Calculated properties

amorphous InGaZnO4, O atom (bonded to 2 In and 1 Zn; to 2 In and 2 Zn without the defect; 2.75 Å from the defect) at an O vacancy holding one H (charge +1; as H on metal; the missing O was bonded to 1 In, 1 Ga and 2 Zn; nearest metals Ga at 1.9 Å, Zn at 2.3 Å, Zn at 2.4 Å, In at 2.5 Å and Zn at 3.2 Å) by HSE06 on r2SCAN geometries (remark: such values missed their lab check; a learned potential made the glass) -> ¹⁷O quadrupolar coupling constant C_Q 5.07 MHz
clean TiN(100), Xe atom (bonded to Ti of the surface) of reacted XeF2 (split into Xe (on Ti) and 2 × F (on Ti)), coverage = 0.86/nm2 by r2SCAN ΔSCF on r2SCAN+rVV10 geometries (remark: not checked against measurements; other products may be lower) -> initial-state Xe 3d5/2 CLS vs Xe bonded to 2 F in XeF₂(g), after adding Φ of the adsorbate-free surface -3.78 eV
SnF₃(NH₃)⁺ formation from gas-phase SnF₄(NH₃) (e⁻ + SnF₄(NH₃) → SnF₃(NH₃)⁺ + F + 2e⁻) by ωB97M-V//ωB97X-D3(BJ) (remark: not checked against measurements) -> 0 K thermochemical threshold energy 12.54 eV
gas-phase ligand-exchange reaction Ga(CH₃)₃ + SiH₃N(CH₃)₂ → Ga(N(CH₃)₂)(CH₃)₂ + SiH₃CH₃ by CCSD(T)//ωB97X-D3(BJ) (remark: not checked against measurements) -> enthalpy of reaction at 298 K -22.5 kJ mol⁻¹
4H-carborundum, silicon-site platinum (PtSi), Si(h) site, total magnetization 2 μ_B (q = 0) and 3 μ_B (q = -1) by HISS (remark: the spin is unsure; this method missed its lab check) -> acceptor level (0/-) above Ev 1.91 eV, acceptor level (0/-) below Ec 1.77 eV
reaction MoO2(acac)2* → MoO2(CH3C(O)CC(CH3)O)(acac)* + H* on Mo(110) precovered with 11.4 Si per nm², 1.75 nm² cell, acac: acetylacetonate by harmonic transition-state theory on r2SCAN+rVV10//rev-vdW-DF2 (remark: the same calculation in rev-vdW-DF2 missed its lab check on clean surfaces' barriers; the barrier may be too high, as the path starts above the reactants' lowest state; may be too fast, as any rise to the separated fragments isn't counted) -> decadic logarithm of the forward rate coefficient in s⁻¹ at 200 °C -9.2, decadic logarithm of the forward rate coefficient in s⁻¹ at 300 °C -6.1, decadic logarithm of the forward rate coefficient in s⁻¹ at 400 °C -4.0, log10 γ at 300 °C, γ = reaction probability per gas-surface collision 0.0
gas-phase reaction GaHI2 → GaI2 + H by r2SCAN-D4//PBE0-D3(BJ) (remark: not checked against measurements) -> ΔH_diss(298 K) of the bond 289.0 kJ mol⁻¹
pseudomorphic Mg on TiN(111), with a full layer of O in the places of the next N, 1 monolayer by r2SCAN+rVV10 (remark: an idealized termination) -> Φ 3.67 eV, shortest distance between the first layer and substrate O atoms 2.02 Å, magnitude of the Hirshfeld spin population N↑ − N↓ per atom in the top layer 0.00 μB
the reactant complex of the gas-phase reaction HfCpCl3 + Si(OH)(CH3)(OSiH3)2 → Hf(OSi(CH3)(OSiH3)2)CpCl2 + HCl, singlet; second reactant: a molecular model of a silanol beside a methyl; surface modeled: a low-k organosilicate by r2SCAN-D4//ωB97X-D3(BJ) (remark: not checked against measurements) -> enthalpy relative to the separated reactants at 298 K -54.2 kJ mol⁻¹
reaction CpH* → (Cp)* + H* on Sc/Si-terminated ScSi(010) (axes c < a < b) by rev-vdW-DF2 -> C-H separation at the saddle point for the dissociating bond 1.38 Å, transition-state imaginary-mode wavenumber with immobile slab atoms, sign dropped 689 1/cm, Bader charge on the adsorbate in the transition state (net) -0.86 e, ZPVE correction to the forward barrier height -0.07 eV
YF₃ (010) surface, reaction Y* + 3 F* + 3 Ga(NMe2)3(g) → Y vacancy + Y(NMe2)3(g) + 3 GaF(NMe2)2(g) at a top Y atom (originally bonded to 8 F), 1.66 nm² slab cell by RPBE//r2SCAN+rVV10 (remark: r2SCAN+rVV10 missed its lab check on which materials etch) -> overall reaction energy per atom removed 5.36 eV
W(110) with 8.0 F per nm² on its terrace, etch step *WOF + *F → WOF2(g) (the W is an adatom, and takes F from the terrace), 1.13 nm² cell by RPBE//r2SCAN+rVV10 (remark: not checked against measurements; a higher saddle may lie on the way; other bonds change too; the saddle may be that of another motion) -> Ea 0.88 eV
the gas-phase dissociation Se(OH)(OiPr)⁺ → Se(OH)⁺ + OiPr by ωB97M-V//ωB97X-D3(BJ) (remark: not checked against measurements; the ion is at best metastable) -> ΔE of dissociation at 0 K 3.38 eV
non-crystalline In₂O₃, O atom (bonded to 4 In at 2.13 to 2.29 Å), quenched structure 3, no defects by HSE06 on r2SCAN geometries (remark: such values missed their lab check; a learned potential made the glass) -> ¹⁷O quadrupolar coupling constant C_Q -2.20 MHz
niobium monoarsenide (space group I4₁md), freestanding 0.59-nm-thick (001)-oriented thin film, asymmetric slab of 4 atomic layers, ordered O adlayer (8.3 atoms/nm²) on the Nb-terminated top surface, 300 K, transport along the lower-conductivity in-plane <100> direction by r2SCAN meta-GGA (remark: not checked against measurements) -> Sharvin conductance per unit width with EF shifted by -0.2 eV 2.76 G₀/nm, Sharvin conductance per unit width with EF shifted by -0.1 eV 2.74 G₀/nm, Sharvin conductance per unit width with EF shifted by +0.1 eV 2.92 G₀/nm, Sharvin conductance per unit width with EF shifted by +0.2 eV 3.08 G₀/nm
polar orthorhombic ZrO₂ (space group 29) with cation-site Mg at 3.12% and compensating O vacancies on 1.56% of the O sublattice, stress-free, one SQS (Zr₃₁MgO₆₃), homogeneous switching, polar layers become spacers and spacers become polar by r2SCAN meta-GGA (remark: not checked against measurements) -> ferroelectric switching barrier 39.7 meV per formula unit, end-point energy difference of the switching path (final minus initial) at fixed dopant arrangement 18.8 meV per formula unit, half the switched polarization along c 47.7 μC/cm²